Simulation summary

* MoF6* → MoF5* + F* on Mo(110) precovered with 10.7 Si/nm², cell cross-section 1.12 nm^2: harmonic transition-state theory on RPBE//rev-vdW-DF2 (remark: the surface itself rearranges; only an estimate, as no saddle converged; may be too fast, as any rise to the separated fragments isn't counted; further bonds break past the saddle) base-10 logarithm of the forward reaction rate constant in s⁻¹ at 200 °C 13.0, base-10 logarithm of the forward reaction rate constant in s⁻¹ at 300 °C 13.1, base-10 logarithm of the forward reaction rate constant in s⁻¹ at 400 °C 13.1, reactive sticking coefficient at 300 °C (log10) 0.0
* CH3CHC(O)CHCCHCHCH* + O* → CH3CHC(O)CHCCHCHC* + OH* on Ru(0001): harmonic transition-state theory on rev-vdW-DF2 (remark: this method missed its lab check on barriers) log10 of the forward rate constant in site⁻¹ s⁻¹ at 200 °C and unit coverages -1.0, log10 of the forward rate constant in site⁻¹ s⁻¹ at 300 °C and unit coverages 1.5, log10 of the forward rate constant in site⁻¹ s⁻¹ at 400 °C and unit coverages 3.3, log10 of the site-normalized backward rate constant in s⁻¹ at unit coverages, 300 °C 4.6
* dissociation of adsorbed AlH2(Me-amd) into adsorbed AlH2 and adsorbed Me-amd on Rh(111), Me-amd: N,N'-dimethylacetamidinate: harmonic transition-state theory on RPBE//rev-vdW-DF2 (remark: a bond is so stretched that an adsorbate may be little more than its pieces) base-10 logarithm of the forward reaction rate constant in s⁻¹ at 200 °C -6.1, base-10 logarithm of the forward reaction rate constant in s⁻¹ at 300 °C -3.3, base-10 logarithm of the forward reaction rate constant in s⁻¹ at 400 °C -1.4, log10 of the site-normalized backward rate constant in s⁻¹ at unit coverages, 300 °C 10.2